First-principles data

Rh5Sc2B2As [P4/mbm]
functional: DFT (r2SCAN)
field gradient Vzz (Sc): 2.12 ×10²¹ V/m²
field gradient's asymmetry (Sc): 0.96
quadrupole coupling size (Sc): 11.3 MHz
highest NQR line (Sc): 2.18 MHz
field gradient Vzz (B): -0.54 ×10²¹ V/m²
field gradient's asymmetry (B): 0.30

Ti4NiZn [P4/mmm]
functional: DFT (r2SCAN)
shear modulus: 58.9 GPa
Young's modulus: 154 GPa
Poisson ratio: 0.31
density: 5.72 g/cm³
hydrostatic bulk modulus: 134 GPa
universal anisotropy index: 1.4

Nb2MoRh9 [P4/mmm]
functional: DFT (r2SCAN)
shear modulus: 161 GPa
Young's modulus: 405 GPa
Poisson ratio: 0.26
density: 11.7 g/cm³
hydrostatic bulk modulus: 280 GPa
universal anisotropy index: 0.27

K2H7P3O9 [P-1]
functional: r2SCAN shifted to the HSE06 gap
refractive index at 589 nm (at 43° from c): 1.50
refractive index at 589 nm (at 28° from b): 1.51
refractive index at 589 nm (at 42° from a): 1.54